Calculated properties

| crystal | space group | system | theory | remark | hole mass in HSE06, in the lightest direction [mₑ] | hole mass in HSE06, in the heaviest direction [mₑ] | assured density-of-states mass of the holes in HSE06 [mₑ] | complexity factor of the holes in HSE06 | assured complexity factor of the holes in HSE06 | least vertical distance from the holes' band to the next, near its edge, in HSE06 [eV] |
|---|---|---|---|---|---|---|---|---|---|---|
| tetragonal Ag4Zn7Al4GeTe16 | P-4, No. 81 | carriers: holes | HSE06 | - | 0.60 | 2.58 | 0.79 | 1.0 | 1.0 | 1.27 |
| orthorhombic Rb3Y3Se4S2 | Cmcm, No. 63 | carriers: holes | HSE06 | - | 0.50 | 45.31 | 1.51 | 2.6 | 2.6 | 0.00 |
| cubic CaPbS2 | Fd-3m, No. 227 | carriers: holes | HSE06 | - | 0.61 | 0.61 | 1.42 | 3.5 | 3.5 | 0.62 |
| orthorhombic indium monoselenide | Pnnm, No. 58 | carriers: holes | HSE06 | - | 0.34 | 0.98 | 0.99 | 2.3 | 2.3 | 0.55 |
| B1 calcium sulfide | - | carriers: holes | HSE06 | - | 0.85 | 0.85 | 1.19 | 1.7 | 1.7 | 0.00 |
| tetragonal ordered Sr0.5Ca0.5Al2Te4 | P422, No. 89 | carriers: holes | HSE06 | - | 0.24 | 1.20 | 0.78 | 1.9 | 1.9 | 0.15 |
| monoclinic Ag3SiH2I3 | P21/m, No. 11 | carriers: holes | HSE06 | - | 0.38 | 2.18 | 0.98 | 1.3 | 1.3 | 0.24 |
| orthorhombic ordered Ga0.75Al0.25N | Pmn21, No. 31 | carriers: holes | HSE06 | - | 1.32 | 2.50 | 2.23 | 1.6 | 1.6 | 0.01 |
| monoclinic ordered CuAlTe1.5Se0.5 | C2, No. 5 | carriers: holes | HSE06 | - | 0.38 | 0.85 | 0.52 | 0.9 | 0.9 | 0.06 |
| orthorhombic ordered ZnBeSe1.5S0.5 | Pmn21, No. 31 | carriers: holes | HSE06 | - | 0.28 | 1.34 | 0.69 | 1.3 | 1.3 | 0.18 |
| orthorhombic AgBeAlTe3 | C2221, No. 20 | carriers: holes | HSE06 | - | 0.36 | 0.62 | 0.40 | 0.8 | 0.8 | 0.10 |
| In3W4Se11 | P321 | carriers: holes | HSE06 | - | 0.46 | 2.23 | 0.77 | 2.9 | 0.9 | 0.36 |
| BeAl4P4Se | Pmn21 | carriers: holes | HSE06 | - | 0.29 | 7.58 | 0.99 | 2.1 | 2.1 | 0.05 |
| triclinic KV2Mo2O8(AsO4) | P-1, No. 2 | carriers: holes | HSE06 | without spin-orbit coupling | 6.37 | 36.83 | 8.29 | 1.2 | 1.1 | 0.00 |
| orthorhombic CdBeTe2 | Pna21, No. 33 | carriers: holes | HSE06 | - | 0.35 | 1.06 | 0.47 | 0.9 | 0.9 | 0.06 |
| orthorhombic CuGa3P2S2 | Pmc21, No. 26 | carriers: holes | HSE06 | - | 0.42 | 6.23 | 1.14 | 1.4 | 1.4 | 0.12 |
| monoclinic ordered Hg0.5Cd0.5Al2Te4 | C2, No. 5 | carriers: holes | HSE06 | - | 0.40 | 0.70 | 0.40 | 0.8 | 0.8 | 0.12 |
| orthorhombic Al3AsTe3 | C2221, No. 20 | carriers: holes | HSE06 | - | 0.43 | 0.74 | 0.52 | 0.8 | 0.8 | 0.16 |
| monoclinic arsenic triselenide | P21/c, No. 14 | carriers: holes | HSE06 | - | 0.27 | 1.72 | 1.49 | 4.2 | 4.2 | 0.26 |